Crystal & Case & Theory & Remark & Result \\
\hline
α-quartz SiO2(0001) with 9.7 geminal silanols per nm² & etch step (*O)SiF3 + Cl2(g) → *OCl + SiClF3(g) (Cl2 breaking the last Si-O back bond; once the site has reacted with 1 HF), 1.44 nm² cell & transition-state theory on HSE06-D3(BJ)//r2SCAN+rVV10 & r2SCAN+rVV10 missed its lab check on barriers; a lower path may exist & log10(r/s⁻¹) for barrier crossing per vacant site from the gas at 1 Torr and 25 °C -51.1; log10(r/s⁻¹) for barrier crossing per vacant site from the gas at 1 Torr and 250 °C -28.5; log10(r/s⁻¹) for barrier crossing per vacant site from the gas at 1 Torr and 600 °C -16.3; base-10 logarithm of the first-order rate constant in s⁻¹ for reaction of the adsorbed reactant at 25 °C -44.5; base-10 logarithm of the first-order rate constant in s⁻¹ for reaction of the adsorbed reactant at 250 °C -20.7 \\
Si(100)-(2×1), with one H on each dimer atom & etch step (*Si)2SiF2 + H2O(g) → (*Si)SiF2(OH) + *SiH (H2O breaking the Si-Si back bond; once the site has reacted with 1 HF), 1.18 nm² cell & transition-state theory on r2SCAN+rVV10 & this method missed its lab check on barriers & log10(rate/s⁻¹) per free site, from the gas at 1 Torr and 25 °C -14.7; log10(rate/s⁻¹) per free site, from the gas at 1 Torr and 250 °C -7.6; log10(rate/s⁻¹) per free site, from the gas at 1 Torr and 600 °C -3.8; log10 of the first-order rate constant in s⁻¹ for reaction of the adsorbed reactant at 25 °C -8.9; log10 of the first-order rate constant in s⁻¹ for reaction of the adsorbed reactant at 250 °C -0.5 \\